Simulation summary

* CsHg3Na5 [Cmcm, orthorhombic]: r2SCAN shear modulus 4 GPa, Young's modulus 11 GPa
* O13Si4V4 [P-1, triclinic]: r²SCAN+U shear modulus 55 GPa, Young's modulus 143 GPa